Simulation summary

| Formula | Space group | experimental value | Theory | Hill shear modulus [GPa] | Young's modulus E in the Hill approximation [GPa] | Second-order elastic constant C$_{11}$ [GPa] | Second-order elastic constant C$_{12}$ [GPa] | Second-order elastic constant C$_{13}$ [GPa] |
|---|---|---|---|---|---|---|---|---|
| 3R-MoS2 | R3m | MoS2 (phase not stated): Young's modulus = 270 GPa (single and few-layer) | LDA | 49.64 | 119.6 | 248.3 | 63.65 | 19.30 |